Within rVV10, YLu2F3Br6 in C2/m is found to have a lowest q = 0 optical phonon frequency ν_opt (minus sign if imaginary) of 40.22 cm-1. Within r²SCAN+D3(BJ), Ar in Pm-3n (under an applied pressure of 3 GPa) (remark: doubtful: two programs disagree under rVV10) is found to have a lowest q = 0 optical phonon frequency ν_opt (minus sign if imaginary) of 46.17 cm-1.